First-principles data

Within PBE, the (11-20) surface plane of HfTaN2 [P-6m2] (4.6 Å thick layer) is found to have a calculated band gap of 0.00 eV.